Q: What does HSE06 hybrid DFT give for BaP2 (C2/m)?
A: The computed band gap is 0.4 eV.

Q: What does HSE06 hybrid DFT give for H₂O₆P₂Zr (#164)?
A: The computed band gap is 6.0 eV.

Task: estimate the r2SCAN meta-GGA result for BaGaSr₂ (#63).
Answer: computed band gap 0.0 eV

Q: What does HSE06 hybrid DFT give for BiBr₅Cs₂ (#62)?
A: The computed band gap is 3.9 eV.